Formula, System, Functional, Remark, Result
short-circuited bottom SrRuO3(001) (SrO-terminated) / tetragonal P4mm BaTiO3(001) / top Ir(001) capacitor, "17 cation planes thick, ending in TiO2, cubic perovskite SrRuO3 and fcc Ir strained to fit the film, abrupt single-domain model, polarized away from the top interface, reached by spontaneous reversal from the opposite polarity, planes counted from the interface that the polarization points away from", r2SCAN+rVV10, not checked against measurements, mean cation Bader charge in cation plane 1 2.13 e; mean cation Bader charge in cation plane 2 1.57 e; mean cation Bader charge in cation plane 3 2.29 e; mean cation Bader charge in cation plane 4 1.56 e; mean cation Bader charge in cation plane 5 2.29 e; mean cation Bader charge in cation plane 6 1.56 e
"(0001) surface of α-quartz SiO2, originally bare and siloxane-terminated, then dosed with 0.7 HCl per nm²", "recoil ejection of SiCl from the surface, center-of-mass impulse on SiCl along the outward normal, with its Si atom 1.94 Å below the highest atom and 3 Si-O bonds to the substrate, cell area 1.44 nm², T = 0 K", RPBE on r2SCAN geometries, not checked against measurements, frozen-atom removal energy (to take neutral SiCl far away with every atom frozen) 14.26 eV
non-crystalline In–Ga–Zn oxide with [In]:[Ga]:[Zn] = 2:1:3, "O atom (neighbours Zn at 1.93 Å (which has 4 O), Zn at 1.95 Å (4 O), Zn at 2.00 Å (4 O), In at 2.22 Å (5 O)), non-defective cell, melt-quench realization 5, spectrum broadened by 1 eV, photon energies calibrated using the experimental ZnO peak", LAK with a full core hole on r2SCAN geometries, such values missed their lab check; a learned potential made the glass, onset of the O K-edge absorption (where the cross-section reaches 0.25 Mb) 531.85 eV; centroid of the O K-edge absorption (over 528 to 548 eV) 538.57 eV; peak energy of the O K-edge absorption (1st of 3 peaks) 534.5 eV; peak energy of the O K-edge absorption (2nd of 3 peaks) 537.4 eV; peak energy of the O K-edge absorption (3rd of 3 peaks) 541.7 eV
AlN, "Mg atom occupying an Al lattice site complexed with a Si atom occupying an Al lattice site, charge +1, spin 1/2, about C1 symmetry, nucleus: Al with 4 N at 1.89 to 1.90 Å, 2.87 Å from the atom with the most spin", HSE06 hybrid DFT, "rough, as it's sensitive to the k-mesh; the isotropic part lacks core polarization", principal ²⁷Al hyperfine value (smallest in size) 8.35 MHz; principal ²⁷Al hyperfine value (middle in size) 8.35 MHz; principal ²⁷Al hyperfine value (largest in size) 9.66 MHz